DFT results

Q: What does r2SCAN meta-GGA give for a Cd-on-In substitution in monoclinic ordered In0.5Ga1.5NSb (C2) (sublattice concentration 1/4)?
A: The density of states within about 0.4 eV of the Fermi level is 0.183 states/eV per atom.

Q: What does vdW-DF3-opt1 give for orthorhombic ordered Cd0.8Zn0.2S0.2Te0.8 (Imm2)?
A: The calculated smallest direct gap is 0.534 eV.

Q: What does DFT (PBEsol) give for an Au-on-Mo substitution in hexagonal MoAl5 (P6322) (sublattice concentration 1/8)?
A: The substitution energy is 1.44 eV.

Q: What does r2SCAN meta-GGA give for an I-on-Te substitution (2-fold site) in monoclinic Al5Sb3Te3 (Pm) (sublattice concentration 1/9)?
A: The substitution energy is 0.69 eV.

Task: estimate the rev-vdW-DF2 result for rhombohedral cesium dibromoiodide(11-20) (R-3m) (16.1-Å-thick slab).
Answer: electron affinity 4.23 eV

Task: estimate the r2SCAN meta-GGA result for tetragonal Rh4Ni3Ge (I4/mmm).
Answer: density of states within about 0.2 eV of the Fermi level 1.047 states/eV per atom, spin polarisation near the Fermi level -39.65 % and largest spin moment on one atom 1.014 μB

Q: What does HSE06 hybrid DFT give for rhombohedral ordered In0.25Ga0.75P0.75As0.25(11-20) (R3m) (7.9-Å-thick slab)?
A: The calculated band gap is 1.87 eV.

Q: What does r2SCAN meta-GGA give for a neutral Se-on-S antisite in a sheet of Pb3CdSSe3 (32-atom cell) (remark: doubtful)?
A: The ionization energy is 4.69 eV.

Task: estimate the r2SCAN meta-GGA result for Co substituting for Rh (10-fold site) in YRh4Ga6 (P-6m2) (1 in 12).
Answer: lattice constant a 7.301 Å, lattice constant c 3.789 Å, mean distance from the doped site to its 10 nearest neighbours 2.650 Å and change in volume per atom -1.067 %

Q: What does HSE06 hybrid DFT give for tetragonal La2Zr2O5Te2 (I4/mmm)?
A: The calculated smallest direct gap is 1.821 eV.

Task: estimate the HSE06 hybrid DFT result for tetragonal LaPd4Ge2 (P42/mnm) (remark: doubtful: it includes the strain energy of another functional's geometry).
Answer: formation energy -0.88 eV per atom

Task: estimate the DFT (PBEsol) result for a Fe-on-Pt substitution (12-fold site) in monoclinic TiPt2CuAl2 (P2/m) (sublattice concentration 1/12) (remark: doubtful).
Answer: net spin moment of the cell 2.562 μB